NiPdAuZn₃ (space group I4/mmm, no. 139) by r2SCAN => calculated bandgap 0.0 eV
NiGeO3 (space group R-3), R-3 order with 25% unlike pairs by HSE06 => calculated bandgap 4.7 eV
Pt₆Se (space group R-3m, no. 166) by LDA (remark: doubtful: it includes the strain energy of another functional's geometry) => enthalpy of formation 0.2 eV per atom
SnGe5SeTe5 (space group Cm), -1.5% uniaxial strain along [001] by HSE06 => calculated direct band gap 0.756 eV